Calculated properties

- L12 Pd₃Au, Vac_Pd (q = 0), 32-atom host supercell, Au-rich regime: DFT (r2SCAN) (remark: doubtful) E_f 1.05 eV
- PbFCl-type BaFI, (100) surface plane, 11.5 Å thick film: DFT (r2SCAN) (remark: doubtful: it includes the strain energy of another functional's geometry) E_surf 0.38 J m-2
- lautite (CuAsS) [Pnma, No. 62], P_S, substitution level 1/8: DFT (PBE) energy of substitution 0.56 eV
- stishovite (silicon(IV) oxide), (110) surface plane, 11.9 Å thick film: DFT (PBEsol) CBM depth below vacuum 4.01 eV [experimental value: SiO2 (amorphous): electron affinity = 0.9 eV (300 K, approximate)]
- NbWMoSi₆ [Fmm2, No. 42], Vac_Si (q = 0) (next to 3 Mo, 1 Nb, 5 Si and 1 W), 27-atom cell, chemical potentials of the pure elements: rSCAN (remark: doubtful: it includes the strain energy of another functional's geometry) E_f 2.85 eV
- polar orthorhombic hafnium(IV) oxide [Pca2₁, No. 29], (100) surface plane, 5.3 Å thick film: DFT (PBE) (remark: doubtful: the cells may differ in a second way, such as a distortion that only some of them made, so their differences needn't come from the stated change) E_surf 1.19 J m-2
- MgZnO₂ [P3m1, No. 156], Mg_Zn (q = 0), 36-atom cell, chemical potentials of the pure elements: DFT (PBEsol) E_f -2.40 eV
- BaCd₁₁ [I4₁/amd, No. 141], Ag_Cd (site 2 of 3), substitution level 1/22: DFT (PBEsol) (remark: doubtful: the average over energy may be far from the value at the Fermi level itself, and can even change the other way) density of states within about 0.4 eV of the Fermi energy 0.238 states/eV per atom
- Rb2CdHgF6 [Fm-3m]: RPBE incompressibility 56 GPa
- hafnium titanate (HfTiO₄) [P2₁/m, No. 11], (010) surface plane, 7.3 Å thick film: HSEsol (remark: doubtful: the cells may differ in a second way, such as a distortion that only some of them made, so their differences needn't come from the stated change) computed bandgap energy 4.99 eV [experimental value: HfTiO4 (orthorhombic, Pbcn): optical gap = 3.42 eV (nanostructure, nanocrystalline sputtered film, allowed indirect transition, optical transmission)]
- vanadium(IV) sulfide (VS₂) [P3̄m1, No. 164], sheet, 1 monolayer: SevenNet-l3i5 (machine-learned potential) (remark: doubtful: it includes the strain energy of another functional's geometry) E_form -0.85 eV per atom
- ScGaO3 [R3c], (11-20) surface, 10.3 Å film: DFT (LDA) CBM depth below vacuum 4.04 eV
- BiSbTe₃, Si_Bi in a sheet, 12.5% Si doping: DFT (PBEsol) electron work function 4.95 eV
- La₂YS₃ [Immm, No. 71]: LDA (VWN) density of states within about 0.4 eV of the Fermi energy 0.539 states/eV per atom
- ScInN2 [R-3m], neutral Sc vacancy, 28-atom cell, from the pure elements: SevenNet-l3i5 (machine-learned potential) E_f 5.94 eV
- Zr₃Si₃N₈ [Pm, No. 6]: DFT (PBEsol) V/N 13.5 Å^3/atom